Computed values

1. KScS$_2$ [No. 5]: r²SCAN ⟨d$_{NN}$⟩ (Sc site, 4-fold coordination) 2.444 Å
2. ScInAl$_2$O$_6$ [No. 8]: r²SCAN ⟨d$_{NN}$⟩ (Sc site, 4-fold coordination) 2.051 Å